First-principles data

| crystal | system | method | remark | result |
|---|---|---|---|---|
| diamond(111), with one H on each top C atom, after replacing 18.3 H per nm² by Cl | reaction H(surface) + 1/2 Cl2(g) → Cl(surface) + 1/2 H2(g), 0.88 nm^2 surface supercell | rev-vdW-DF2//r2SCAN+rVV10 | r2SCAN+rVV10 missed its lab check on metals; a rebuilt layer, which a real surface needn't reach | integral reaction energy at this coverage, averaged from zero coverage 1.20 eV |
| additional Ca atom in phosphosilicate glass (PSG) containing one P atom for every eight Si atoms | mean over the most stable site of each cell | DD-PBE0 on r2SCAN geometries | not checked against measurements; the glass is a bond-switching model | transition level (+2/0) above Ev 5.52 eV |
| gas-phase product complex Ir(N(CH₃)₂)(CO)₃·Al(N(CH₃)₂)2Cl from the ligand exchange IrCl(CO)₃ + Al(N(CH₃)₂)3 | S = 0 | PBE0-D3(BJ)//ωB97X-D3(BJ) | not checked against measurements | enthalpy relative to the separated reactants at 298 K -176.9 kJ mol⁻¹ |
| gas-phase dissociative ionization e⁻ + Ni(OH)(hfac) → Ni(hfac) + OH⁺ + 2 e⁻ | hfac: hexafluoroacetylacetonato | ωB97M-V//ωB97X-D3(BJ) | not checked against measurements | thermodynamic energy threshold E_thr at 0 K 16.34 eV |
| gas-phase ligand transfer Pt(CH₃)₂(1,5-cod) + SiH(CH₃)₃ → PtH(CH₃)(1,5-cod) + Si(CH₃)₄ | cod: 1,5-cyclooctadiene | PBE0-D3(BJ)//ωB97X-D3(BJ) | not checked against measurements; part of the path wasn't followed, so the barrier may be higher | ΔHTS (298 K, singlet, step 1 of 2, vs. separated reactants) 58.1 kJ mol⁻¹ |
| amorphous InZnO_x (In/Zn = 5/1) | O atom (of a hydroxyl; neighbours In at 2.19 Å (which has 5 O), In at 2.22 Å (6 O), In at 2.44 Å (6 O); H at 0.984 Å; 0.98 Å from the defect) at interstitial H (charge -1; as a hydroxyl; nearest metals In at 2.5 Å, In at 2.6 Å, In at 2.6 Å, In at 2.8 Å and In at 2.9 Å) | HSE06 ΔSCF on r2SCAN geometries | a learned potential made the glass; it may ionize in a larger cell; metals trap two of the electrons, and in HSE06 such forms are almost never as stable as charge +1; without the cell's charged background, about 0.2 eV higher per unit of positive charge | O 1s BE shift vs. mean O BE of the defect-free film 1.13 eV |
| the gas-phase dissociative electron attachment e⁻ + W(CO)5(NCMe) → W(CO)4(NCMe)⁻ + CO | NCMe: acetonitrile | PBE0-D3(BJ)//ωB97X-D3(BJ) | not checked against measurements | thermodynamic energy threshold E_thr at 0 K 0.29 eV |
| SiO₂(101) (α-cristobalite, 4.9 single silanols/nm²) | band of the Si-O stretch of O bonded to Hf and Si (mixed with the Hf-O stretch of O bonded to Hf and Si; one mode per cell) at the reacting site before the step O-HfCl3* + Me2NNH2 → O-HfCl2(NHNMe2)* + HCl (earlier: HfCl4 binds at O-H and loses Cl as HCl), supercell cross-section 1.6 nm² | rev-vdW-DF2 | such values missed their lab check in r2SCAN+rVV10 | vibrational frequency in the harmonic approximation 999 cm-1 |
| amorphous indium gallium zinc oxide with an atomic ratio of In:Ga:Zn = 1:4:1 | Zn atom (neighbours O at 1.94, 1.96, 2.01, 2.14 and 2.23 Å; nearest metal Ga at 2.75 Å), no defects, quench #6 | r2SCAN ΔSCF | not checked against measurements; a learned potential made the glass | Zn 2p BE shift vs. mean Zn BE of the defect-free film -0.09 eV |
| Re4/Mo(110) | lowest-energy geometry found, no chemical reaction with the support | r2SCAN+rVV10 | this method missed its lab check | cluster binding energy per atom vs. separated adatoms on the surface (positive = bound) 0.35 eV; energy cost of splitting off one atom as an isolated adatom 0.77 eV; E_f/atom, referenced to the bulk metal 1.11 eV; mean adsorption energy per atom relative to free atoms (positive = exothermic) 6.85 eV; dissociation energy into adsorbed 2-atom and 2-atom clusters 1.15 eV |
| SnO₂ glass | one Kr atom, site of lowest insertion energy in one supercell, nearest atom of the unperturbed glass 1.43 Å from its center, tightest contact Kr–O 2.61 Å, thermal motion neglected | r2SCAN+rVV10 | a learned potential made the glass; bonds of the glass change | harmonic vibrational frequency of the guest's highest mode with the glass atoms frozen 210 cm-1; 2nd largest harmonic wavenumber of the guest species with the host immobilized 110 cm-1; rigid-host harmonic frequency ω of guest mode 3 (in descending order of frequency) 80 cm-1 |
| amorphous GaZnO_x (Ga/Zn = 1/2) | O atom (bonded to 2 Ga and 2 Zn; 2.60 Å from the defect) at an O vacancy holding one H (charge -1; as H on metal; the missing O was bonded to 2 Ga and 1 Zn; nearest metals Zn at 1.8 Å, Ga at 1.9 Å, Ga at 2.1 Å, Zn at 2.7 Å and Ga at 3.4 Å) | r2SCAN meta-GGA | not checked against measurements; a learned potential made the glass; metals trap two of the electrons, and in HSE06 such forms are almost never as stable as charge +1; without the cell's charged background, about 0.2 eV higher per unit of positive charge; with the core hole its sign may differ | O 1s BE shift (initial state only) vs. mean O BE of the defect-free film -0.15 eV; initial-state oxygen 1s core-electron binding energy minus that of the same atom without the defect -0.06 eV |